amorphous InGaZnO4 (cooled at 270 K/ps), In atom (bonded to 5 O; 2.66 Å from the defect) at interstitial H (charge +1; as a hydroxyl; nearest metals Zn at 2.5 Å, Zn at 2.5 Å, In at 2.7 Å, Ga at 3.0 Å and Ga at 3.0 Å) by HSE06 on r²SCAN geometries (remark: such values missed their lab check, which had only other elements; a learned potential made the glass) -> quadrupole coupling constant C_Q of ¹¹⁵In 199 MHz
bare Si(100), with buckled dimers (p(2×2)), surface Si atom (bonded to 3 Si, and to N of the adsorbate; 0.5 Å below the adsorbate-free surface's top heavy atom) beside intact adsorbed NH3, coverage 0.85 per nm² by PBEsol ΔSCF on r²SCAN+rVV10 geometries -> Si 2p3/2 core-electron binding energy (CEBE) from the adsorbate-free substrate's vacuum level on a scale anchored to one measured line 105.11 eV, E<sub>B</sub>(Si 2p3/2) − E<sub>B</sub>(substrate Si 2p3/2) 0.77 eV
NH2 adsorbed on Ru(0001) precovered with 0.6 cymene per nm², 1.59 nm² cell, cymene: p-cymene by r²SCAN+rVV10//rev-vdW-DF2 (remark: the same calculation in rev-vdW-DF2 missed its lab check on clean surfaces) -> energy of formation from NH<sub>3</sub>(g) and H<sub>2</sub>(g) -0.73 eV
wurtzite-type GaN substituted with zinc on 12.5% of the cation sites and compensating nitrogen vacancies on 4.17% of the nitrogen sites, fully relaxed, single Ga<sub>42</sub>Zn<sub>6</sub>N<sub>46</sub> SQS by DFT-LDA (remark: not checked against measurements) -> κ<sub>⊥</sub> (static, perpendicular to c, fixed strain) 10.03, static dielectric constant along c at fixed strain 10.98
RuO<sub>4</sub> adsorbed on α-cristobalite SiO<sub>2</sub>(101) with 4.9 Si-CH<sub>3</sub> per nm², coverage 0.61 × 10¹⁴ cm⁻², molecular state by r²SCAN+rVV10 (remark: at best metastable, as a reacted form is lower in r2SCAN+rVV10) -> smallest interatomic distance between non-bonded adsorbate Ru and surface H atoms 3.17 Å, largest change in ruthenium-oxygen bond length on adsorption 0.002 Å
elementary step NH<sub>2</sub>* + * → NH* + H* on tetragonal MoSi<sub>2</sub>(112) with Si termination by rev-vdW-DF2 (remark: not checked against measurements) -> reaction energy E<sub>rxn</sub>, non-interacting separate adsorbates -0.12 eV
adsorbate-free TiN(100), ordered monolayer of the alkyne C6H10 (R-C≡CH → RCC* + ½ H2, R = butyl), surface density 3.74 molecules per nm², 1 in each cell by optB88-vdW on rev-vdW-DF2 geometries (remark: not checked against measurements; noisy by about 0.05 eV) -> surface work function prior to functionalisation 3.20 eV
GaP in F-43m, As substituting for P at the Ga core of the Lomer edge dislocation, Burgers vector 1/2⟨110⟩, line along ⟨110⟩, glide plane (001), core structure: 5/7 ring, one defect per 15.4 Å of line by r2SCAN meta-GGA (remark: this method missed its lab check in Si; the crystal between the cell's cores is strongly sheared) -> dislocation binding energy for a Fermi level 0.34 eV above the valence band maximum, positive if attractive 0.40 eV, dislocation binding energy for a Fermi level 1.14 eV above the valence band maximum, positive if attractive 0.40 eV
pre-fluorinated monoclinic ZrO<sub>2</sub>(-111) (rearranged, F-bearing) that has lost 1.5 O/nm² and gained 2 F in place of each lost atom, reaction O(surface) + 2 HF(g) → 2 F(surface) + H2O(g), lateral cell area of 1.33 nm² by r²SCAN+rVV10 (remark: not checked against measurements; a rebuilt layer, which a real surface needn't reach) -> mean energy change of the reaction on going from zero to this coverage -1.29 eV, mean energy change of the reaction on going from 0.8 nm⁻² to this coverage -1.26 eV
rutile cell of 8 TiO<sub>2</sub> formula units with 1 Ti replaced with Be and 2 H inserted interstitially, lowest-energy configuration found, relaxed to zero stress, space group P1, parent rutile axes with a ≤ b by DFT (PBEsol) (remark: not checked against measurements; the rutile cell is partly reconstructed; the cell is polar, so this may be a frozen ferroelectric's response; undoped rutile TiO2 comes out much too soft; includes local shifts around the defects) -> ionic polarization calculated from formal charges 15.6 μC/cm2
(0001) surface of β-Si<sub>3</sub>N<sub>4</sub> bearing 6.0 NH<sub>2</sub> and 6.0 NH per square nanometer, band of the antisymmetric N-H stretch of NH2 bonded to Si (2 modes per cell) at the reacting site after the step N-H* + Hf(NEtMe)4 → N-Hf(NEtMe)3* + HNEtMe, lateral cell size 1.5 nm² by rev-vdW-DF2 (remark: not checked against measurements; the product may have lower forms) -> IR band intensity per simulation cell (electric field along the surface normal) 0.9 km/mol
amorphous Al<sub>2</sub>O<sub>3</sub> on an amorphous SiO<sub>2</sub> substrate, Al atom (bonded to 4 O at 1.68 to 1.89 Å; 1.9 Å from the defect's centre; 0.9 Å into the amorphous Al2O3 from the interface) at an O vacancy (charge +2; 1.2 Å into the amorphous Al2O3 from the interface) in a stack by HSE06 hybrid DFT (remark: one small model of the interface; includes a wider rearrangement of the stack) -> aluminum partial atomic charge (IAO scheme, ground state) 1.38 e
H⁺ fragment ion production via e⁻ + ScH<sub>3</sub> → ScH<sub>2</sub> + H⁺ + 2e⁻ in the gas phase by ωB97M-V//ωB97X-D3(BJ) (remark: not checked against measurements) -> thermochemical threshold at 0 K 16.44 eV
diffusion of the Mo self-interstitial along the coincidence interface of tetragonal MoSi2(110) with bcc Ta(110), 3:7 lattice match, 24.7° rotation, strains of 1.4% and -3.1% in Ta by RPBE (remark: the same calculation in r2SCAN missed its lab check; an idealized interface; metastable, as the host can rebuild around the defect; the defect's lowest form includes an antisite, and might come apart; may depend on the cell's width) -> activation energy for migration along [-111] 1.38 eV, E<sub>a</sub> for in-plane migration perpendicular to [-111] 1.38 eV, lowest activation energy for migration along the boundary minus that in the bulk 0.12 eV, migration barrier in the easiest direction minus the bulk's, plus the segregation energy -3.23 eV
unsupported (-101) nanosheet comprising 8 cationic layers of m-Hf<sub>0.5</sub>Zr<sub>0.5</sub>O<sub>2</sub> (P21/c), hafnium and zirconium occupying alternate planes, 2 H<sub>2</sub>O added to each face of the 35 Å² cell by r²SCAN+rVV10 (remark: not checked against measurements) -> surface stress σ<sub>s</sub> parallel to the 5.21 Å side of the cell (+ tensile, − compressive) 0.49 N/m, surface stress σ<sub>s</sub> perpendicular to the 5.21 Å cell vector (negative if compressive) 1.30 N/m, abs. shear surface stress (along the 5.21 Å cell axis) 0.01 N/m
hydrogenated a-SiCN containing 39 atom % H (Si<sub>36</sub>N<sub>22</sub>C<sub>28</sub>H<sub>54</sub> supercell), reaction Si-CH3 + H2O → Si-OH + CH4 of one molecule with one Si-CH3 bond, one bond chosen for product stability, 1.85 Å long, coordination 2 N + 2 C at the attacked Si and 3 H + 1 Si at the leaving C, angles to the bond at that C 108°, 110°, 114° by rev-vdW-DF2 on r²SCAN+rVV10 geometries (remark: the same calculation in r2SCAN+rVV10 missed its lab check on reaction energies; the glass is a bond-switching model) -> E<sub>products</sub> − E<sub>reactants</sub> (free molecule and empty glass as reactants, byproduct removed to the gas phase) -1.67 eV